We ran DD-PBE0 on HSE06 geometries on a Be substitutional on Ga paired with an As monovacancy in GaAs (charge +1, spin 1/2, about Cs symmetry, nucleus: As with 4 Ga at 2.45 to 2.46 Å, 6.19 Å from the atom with the most spin) (remark: this charge is never the stable one; the isotropic part lacks core polarization) and found that its isotropic ⁷⁵As hyperfine coupling a is 28.2 MHz and its axial ⁷⁵As hyperfine coupling b (A∥ = a + 2b) is 4.45 MHz.